Computed values

When trigonal MgCd₅Se₂Te₄ [P3m1, No. 156] is calculated with PET-OMat-S (machine-learned potential), the elastic stiffness coefficient c44 is 11.65 GPa, the Voigt-Reuss-Hill Poisson ratio ν_VRH is 0.340, the polycrystalline longitudinal elastic wave velocity vl is 3.262 km/s, the speed of sound (shear waves, polycrystal) is 1.608 km/s and the θD from elastic constants is 166.2 K. We ran r²SCAN on hexagonal ScAuAl [P6̄2m, No. 189] and found that its mean density of states in a window of roughly ±0.2 eV centred on EF is 0.306 states/eV per atom. When tetragonal SrTe₃ [P4̄2₁m, No. 113] (at a pressure of 1 GPa) is calculated with HSE, the ΔV/V is -3.018 %. We ran r²SCAN on orthorhombic Ni₂AgRu₄ [Imm2, No. 44] and found that its mean density of states in a window of roughly ±0.2 eV centred on EF is 0.933 states/eV per atom. We ran GGA-PBEsol on tetragonal Tl₂NiSnTe₄ [I4̄2m, No. 121] (remark: doubtful: it relaxed to a cell whose proportions differ from the given one's by over 8%) and found that its E_f is -0.09 eV/atom. When Ti3TaIn2C2 [P3m1] is calculated with r²SCAN, the incompressibility is 151 GPa. When orthorhombic AgPbI₃ [Cmcm, No. 63] is calculated with r²SCAN, the electron band mass is 0.42 m0. When Fe3AlInSi3 [P-1] (+2% biaxial strain in the (001) plane) is calculated with GGA-PBEsol (remark: doubtful: the gap is so narrow that the bands may be crossed or inverted), the calculated VBM–CBM gap is 0.10 eV. We ran MN12-SX on tetragonal Cs₂InCl₅ [P4/mmm, No. 123] (uniaxial strain ∥ [100]: +0.5%) and found that its calculated VBM–CBM gap is 3.81 eV. When monoclinic Ni₄AuIn [C2/m, No. 12] is calculated with r²SCAN, the mean density of states in a window of roughly ±0.2 eV centred on EF is 1.197 states/eV per atom. We ran CHGNet 0.3.0 (machine-learned potential) on Ba2HfSTe2Se [Immm] (+1.6% biaxial strain in the (010) plane) and found that its strain energy is 2.285 meV/atom and its avg. in-plane stress (+ = tension) is 0.649 GPa. We ran GGA-PBEsol on trigonal BaRhBiO₆ [P3̄1c, No. 163] and found that its E_f is -1.37 eV/atom. When cubic LiZrIrSi [F4̄3m, No. 216] is calculated with DFT-LDA, the atomic volume is 14.2 Å³ per atom. When Fe3SnTe2 [P63/mmc] is calculated with rVV10, the E_f is 0.08 eV/atom. When SnIrF6 [R-3] is calculated with DFT-LDA, the mean density of states in a window of roughly ±0.2 eV centred on EF is 0.584 states/eV per atom. We ran MS-PBEl on VMnFeSn [F-43m] and found that its atomic volume is 13.0 Å³ per atom.